Simulation summary

[LAK on r2SCAN geometries] a-In-Zn-O (cation ratio In:Zn = 2:1), In atom (neighbours O at 2.09, 2.13 and 2.15 Å; H at 2.02 Å; nearest metal Zn at 2.96 Å; 1.73 Å from the defect) with the most spin in its sphere at an O vacancy with one H 2.7 Å away (charge 0; as H on metal; the missing O was bonded to 3 In; the metals nearest to the vacant site are In at 1.7 Å, Zn at 2.4 Å, In at 2.5 Å, Zn at 2.5 Å and Zn at 3.2 Å) (remark: not checked against measurements; a learned potential made the glass; the structure isn't a minimum in HSE06; it may ionize in a larger cell; the isotropic part lacks core polarization; this form is never the stable one in HSE06): isotropic ¹¹⁵In hyperfine coupling = 3583 MHz, principal ¹¹⁵In hyperfine value (smallest in size) = 3464 MHz, principal ¹¹⁵In hyperfine value (middle in size) = 3472 MHz, principal ¹¹⁵In hyperfine value (largest in size) = 3813 MHz
[HSE06 on r2SCAN geometries] an extra Ni atom in amorphous GeSe, charge +1, Fermi level at mid-gap, mean over cells' lowest sites (remark: not checked against measurements; a learned potential made the glass; charge or spin leaves the guest in some cells): solution energy (against a free Ni atom) = -3.62 eV
[rev-vdW-DF2] gaseous CuC3F5O2, the monomer of Cu4(C3F5O2)4 (C3F5O2 has SMILES O=C([O-])C(F)(F)C(F)(F)F), from the crystal with space group P-1, 2 formula units per primitive cell, an ordered model of a disordered crystal (remark: the crystal's bond lengths may be wrong, to judge by measurements): lowest harmonic wavenumber = 14 cm-1
[ωB97M-V/C-PCM//B3LYP-D4 with no outer waters] solution-phase equilibrium C2H3O2⁻ + [Y(C2H3O2)(H2O)6]²⁺ ⇌ [Y(C2H3O2)2(H2O)5]⁺ + H2O (solvent: water), ligand, in any protonation state: acetate (remark: the same calculation in ωB97M-V/SMD missed its lab check): log10 of the binding constant at 25 °C = 15.9
[optB88-vdW//rev-vdW-DF2] TiBr4 adsorbed on a silicon-terminated C54 TiSi2(111) surface already carrying 8.8 CH3 per square nanometer, 1.36 nm² cell (remark: the same calculation in rev-vdW-DF2 missed its lab check on clean surfaces; the surface itself rearranges; an adsorbed state may be short-lived; may include a further rebuilding of the surface; it binds differently on the clean surface): change in adsorption energy from the clean surface (positive if weaker) = 0.30 eV
[HSE06 on r2SCAN geometries] an extra Ni atom in organosilicate glass (SiCOH) with one methyl group to each Si, charge 0, mean over cells (remark: not checked against measurements; the glass is a bond-switching model): barrier to migrate 10 Å from its lowest site = 1.28 eV
[RPBE on r2SCAN geometries] ScAl (Pm-3m, cubic), Ca diffusion via vacancies, on Sc's site, paired with a vacancy of Sc, rich limits set by the pure elements or spontaneous vacancies, ignoring other compounds (remark: the same calculation in r2SCAN missed its lab check; the whole cell distorts, so it may depend on the cell's size; an upper bound; diffusion in real samples may be far faster): activation energy of diffusion with equilibrium vacancies (Sc-rich) = 2.46 eV, activation energy of diffusion with equilibrium vacancies (Al-rich) = 1.59 eV
[PBE0-D3(BJ)//ωB97X-D3(BJ)] gaseous Pt(OH)(dmap), name: (1-dimethylamino-2-propoxo)(hydroxo)platinum (remark: not checked against measurements; lacks the spin-orbit correction): anion vertical detachment energy = 1.86 eV
[DD-PBE0 on HSE06 geometries] cubic GaAs, Ir_Ga defect, charge +1, spin 1/2, about C3v symmetry, nucleus: As with 4 Ga at 2.45 to 2.46 Å, 6.14 Å from the atom with the most spin, mean of 3 alike (remark: sensitive to the k-mesh): quadrupole coupling eQVzz/h of ⁷⁵As = 14.2 MHz, net spin on the atom (in its Voronoi cell) = 0.016 electrons
[r2SCAN + one-dimensional multiphonon theory with HSE06 coupling] monoclinic ZrO2, Pt_Zr defect, net spin 1 μB at charge -3 and 0 μB at charge -4, in a metastable form at charge -3 (remark: it has rearranged away from the named sites; one charge is never the lowest (negative U); the host also self-traps holes; other routes probably dominate; such values missed their lab check badly, and real capture can be far faster): direct multiphonon capture cross-section at 300 K (hole capture at charge -4) = 1.4e-22 cm²
[r2SCAN+rVV10//rev-vdW-DF2] SiH4* + F* → SiH3* + HF* on the Si-terminated HfSi(210) surface (b < c < a) (remark: the same calculation in rev-vdW-DF2 missed its lab check): activation barrier from the separately adsorbed reactants = 1.80 eV
[ωB97X-D3(BJ)] the reactant complex of the gas-phase ligand exchange AlH(C2H5)2 + BH3 → AlH2(C2H5) + BH2CH2CH3, singlet: Al-C distance (bond that the reaction breaks) = 1.95 Å, Al-C Mayer bond order (bond that the reaction breaks) = 1.08, B-H distance (bond that the reaction breaks) = 1.28 Å, B-H Mayer bond order (bond that the reaction breaks) = 0.54, Al-H distance (bond that the reaction forms) = 1.77 Å, Al-H Mayer bond order (bond that the reaction forms) = 0.41
[r²SCAN] a-In-Zn-O (cation ratio In:Zn = 1:5), O atom (bonded to 2 In and 2 Zn; 3.66 Å from the defect) at interstitial H (charge -1; as a hydroxyl; nearest metals Zn at 2.5 Å, Zn at 2.5 Å, Zn at 2.5 Å, Zn at 2.6 Å and Zn at 3.1 Å) (remark: not checked against measurements; a learned potential made the glass; it may ionize in a larger cell; metals trap two of the electrons, and in HSE06 such forms are almost never as stable as charge +1; without the cell's charged background, about 0.2 eV higher per unit of positive charge; with the core hole its sign may differ): initial-state O 1s binding-energy shift (relative to its element's mean in the defect-free film) = 0.17 eV, initial-state O 1s binding-energy shift (relative to the same atom without the defect) = 0.38 eV
[r2SCAN on HSE06 geometries] monoclinic HfO2, (Sn_Hf + Sr_Hf) complex, charge -1, spin 1/2, about C1 symmetry, nucleus: Sn with 6 O at 1.99 to 2.14 Å, part of the defect, 2.78 Å from the atom with the most spin (remark: this charge is never the stable one; the isotropic part lacks core polarization): isotropic ¹¹⁹Sn hyperfine coupling a = 108 MHz, axial ¹¹⁹Sn hyperfine coupling b (A∥ = a + 2b) = 4.42 MHz
[LAK on r2SCAN geometries] a-InGaZnO (In:Ga:Zn = 10:1:1), Ga atom (bonded to 4 O at 1.82 to 1.89 Å), defect-free, quenched sample 5 (remark: such values missed their lab check; a learned potential made the glass): quadrupole coupling C_Q of ⁷¹Ga = -18.2 MHz
[r²SCAN] hexagonal GaN, (B_Ga + Be_i) complex, charge 0, C1 but nearly Cs symmetry, local vibrational mode: the 13th highest of 13, in a phonon gap: share of the mode's kinetic energy (on the defect's Be) = 0.57, share of the mode's kinetic energy (on an N 1.52 Å from the defect's B, the higher in share of 2 such) = 0.07, share of the mode's kinetic energy (on the defect's B) = 0.07, share of the mode's kinetic energy (on an N 1.52 Å from the defect's B, the lower in share of 2 such) = 0.07, angle of the motion from the c axis (for the defect's Be) = 89 degrees